{"formula": "CaY₂O₄", "sg": "Fd3̄m", "xc": "G0W0 with spin-orbit coupling", "calculated VBM–CBM gap [eV]": 6.5}